Simulation summary

formula; space group; theory; remark; Gibbs free energy of formation at 200 °C from solid Nb and F₂ gas at 1 bar (harmonic approximation) [eV atom⁻¹]; Gibbs free energy of formation at 300 °C from solid Nb and F₂ gas at 1 bar (harmonic approximation) [eV atom⁻¹]; Gibbs free energy of formation at 400 °C from solid Nb and F₂ gas at 1 bar (harmonic approximation) [eV atom⁻¹]
monoclinic NbF₅; C2/m; optB88-vdW//rev-vdW-DF2; "not checked against measurements; has imaginary modes"; -2.933; -2.870; -2.809